{"compound": "Mg3NiIn3Ge2", "space_group": "P-62m", "method": "DFT-PBEsol", "min. optical phonon freq. at Γ (imag. as negative) [cm⁻¹]": 69.42}
{"compound": "Ti₄GaC₂Se", "space_group": "P-6m2, hexagonal", "method": "DFT-PBEsol", "min. optical phonon freq. at Γ (imag. as negative) [cm⁻¹]": 101.0}
{"compound": "MgAg4Al2", "space_group": "R-3m", "method": "DFT-PBEsol", "min. optical phonon freq. at Γ (imag. as negative) [cm⁻¹]": 46.89}
{"compound": "FrLi₂As", "space_group": "Pmmn, orthorhombic", "method": "DFT-PBEsol", "min. optical phonon freq. at Γ (imag. as negative) [cm⁻¹]": 27.27}
{"compound": "BeZn₃SeTe₃", "space_group": "Cm, monoclinic", "method": "DFT-PBEsol", "min. optical phonon freq. at Γ (imag. as negative) [cm⁻¹]": 41.24}
{"compound": "MgHgTe₂", "space_group": "P3m1, trigonal", "method": "DFT-PBEsol", "min. optical phonon freq. at Γ (imag. as negative) [cm⁻¹]": 25.84}
{"compound": "Pd4AgO8", "space_group": "C2/m", "method": "DFT-PBEsol", "min. optical phonon freq. at Γ (imag. as negative) [cm⁻¹]": 47.31}
{"compound": "BaNiCu₂", "space_group": "R-3m, rhombohedral", "method": "DFT-PBEsol", "min. optical phonon freq. at Γ (imag. as negative) [cm⁻¹]": 49.12}